We ran DLPNO-CCSD(T)/CBS//B3LYP-D4 plus ωB97M-V/SMD solvation with no outer waters on the ligand exchange [Ti(OH)4(H2O)2] + C4H7NO4 → [Ti(C4H5NO4)(OH)2(H2O)] + 3 H2O in water (ligand, in any protonation state: iminodiacetate) (remark: not checked against measurements, and ωB97M-V/SMD's mean absolute error on binding constants is 8.1 log units) and found that its log10 of the equilibrium constant at 25 °C is 16.7. When the conversion of [MoO2(C2H4NO2)(OH)(H2O)] to [MoO2(C2H4NO2)(C2H5NO2)(OH)] in water with uptake of C2H5NO2 and release of H2O (ligand, in any protonation state: glycinate) is calculated with ωB97M-V/SMD//B3LYP-D4 with no outer waters (remark: not checked against measurements, and ωB97M-V/SMD's mean absolute error on binding constants is 8.1 log units), the log10 of the equilibrium constant at 25 °C is 3.7 and the standard Gibbs energy of reaction at 25 °C is -21.4 kJ/mol. When the reaction of [MoO3(OH)]⁻ with C2H6O2 in water to give [MoO3(C2H5O2)]⁻ and H2O (ligand, in any protonation state: ethylene glycol) is calculated with r2SCAN-D4/SMD//B3LYP-D4 with no outer waters (remark: not checked against measurements, and ωB97M-V/SMD's mean absolute error on binding constants is 8.1 log units), the log10 of the equilibrium constant at 25 °C is -1.1. When the aqueous equilibrium [HfCl(OH)(H2O)6]²⁺ + Cl⁻ + H⁺ ⇌ [HfCl2(H2O)5]²⁺ + 2 H2O is calculated with ωB97M-V/SMD//B3LYP-D4 with no outer waters and a literature proton hydration energy (remark: not checked against measurements, and ωB97M-V/SMD's mean absolute error on binding constants is 8.1 log units), the log10 of the equilibrium constant at 25 °C is -0.1 and the standard Gibbs energy of reaction at 25 °C is 0.8 kJ/mol. We ran ωB97M-V/SMD//B3LYP-D4 with 12 explicit outer waters on the aqueous equilibrium [Hf(C2O4)(OH)2(H2O)3] + C2H2O4 ⇌ [Hf(C2O4)2(H2O)4] + H2O (ligand, in any protonation state: oxalate) (remark: not checked against measurements, and ωB97M-V/SMD's mean absolute error on binding constants is 1.8 log units) and found that its log10 of the equilibrium constant at 25 °C is 12.7 and its standard Gibbs energy of reaction at 25 °C is -72.5 kJ/mol. We ran LC-ωPBE-D3(BJ)/SMD//B3LYP-D4 with no outer waters on the conversion of [MoOF4(H2O)] to [MoOF4(HF)] in water with uptake of HF and release of H2O (remark: not checked against measurements, and ωB97M-V/SMD's mean absolute error on binding constants is 8.1 log units) and found that its log10 of the equilibrium constant at 25 °C is -6.8. We ran LC-ωPBE-D3(BJ)/SMD//B3LYP-D4 with no outer waters on [HfF(OH)5]²⁻ + HF ⇌ [HfF2(OH)4]²⁻ + H2O in water (remark: not checked against measurements, and ωB97M-V/SMD's mean absolute error on binding constants is 8.1 log units) and found that its log10 of the equilibrium constant at 25 °C is 13.9. We ran ωB97M-V/C-PCM//B3LYP-D4 with no outer waters on the addition of neutral HF to [RuO2F2(H2O)] yielding [RuOF3(OH)(H2O)] in aqueous medium (remark: not checked against measurements, and ωB97M-V/SMD's mean absolute error on binding constants is 8.1 log units) and found that its log10 of the equilibrium constant at 25 °C is -5.2. We ran ωB97M-V/C-PCM//B3LYP-D4 with no outer waters on the ligand exchange [TaO(OH)3(H2O)2] + C5H2F6O2 → [Ta(C5HF6O2)(OH)4] + 2 H2O in water (ligand, in any protonation state: hexafluoroacetylacetonate) (remark: not checked against measurements, and ωB97M-V/SMD's mean absolute error on binding constants is 8.1 log units) and found that its log10 of the equilibrium constant at 25 °C is 11.0. We ran PBE0-D3(BJ)/SMD//B3LYP-D4 with 12 explicit outer waters on the reaction of [TeO(OH)5]⁻ with HF in water to give [TeOF(OH)4]⁻ and H2O (remark: not checked against measurements, and ωB97M-V/SMD's mean absolute error on binding constants is 1.8 log units) and found that its log10 of the equilibrium constant at 25 °C is 2.0. We ran ωB97M-V/SMD//B3LYP-D4 with no outer waters and a literature proton hydration energy on the ligand exchange [Hf(OH)4(H2O)2] + HSO4⁻ + H⁺ → [Hf(SO4)(OH)2(H2O)3] + H2O in water (ligand, in any protonation state: sulfate) (remark: not checked against measurements, and ωB97M-V/SMD's mean absolute error on binding constants is 8.1 log units) and found that its log10 of the equilibrium constant at 25 °C is 9.2 and its standard Gibbs energy of reaction at 25 °C is -52.7 kJ/mol. We ran PBE0-D3(BJ)/SMD//B3LYP-D4 with 12 explicit outer waters on the addition of neutral C2H2O4 to [WO(C2O4)(OH)2(H2O)] yielding [WO2(C2HO4)(C2H2O4)(OH)(H2O)] in aqueous medium (ligand, in any protonation state: oxalate) (remark: not checked against measurements, and ωB97M-V/SMD's mean absolute error on binding constants is 1.8 log units; a species often fell apart among outer waters; a species may have a lower form) and found that its log10 of the equilibrium constant at 25 °C is -11.2.